Q: What does DFT (r2SCAN) give for BiRhGeO6 (0001) (space group P-31c) (terminated by half a plane of Bi, with 3 O beneath)?
A: The surface energy is 0.64 J/m2.

Task: estimate the r2SCAN+rVV10 result for super-Cmcm InSb (0 1 0) (In2Sb2-terminated, with InSb beneath).
Answer: surface energy 0.44 J/m2

Q: What does DFT (r2SCAN) give for Ti2PdC (10-10) (space group P63/mmc) (terminated by Pd (out of Ti2Pd), with 2 Ti (out of Ti2Pd) and 2 C beneath)?
A: The surface energy is 1.97 J/m2.

Q: What does DFT (r2SCAN) give for Ba3BiRu2O9 (1 3 0) (space group C2/c) (terminated by half a plane of O, with Ba3BiRu2O3 beneath)?
A: The surface energy is 0.83 J/m2.